DFT-LDA run on Ti₆NbMoCo₄ (space group I4/mmm, #139) (remark: doubtful: it includes the strain energy of another functional's geometry) finished: ΔH_mix relative to Ti₃MoCo₂ (P4/mmm) and Ti₃NbCo₂ (P4/mmm) = 10.21 meV atom⁻¹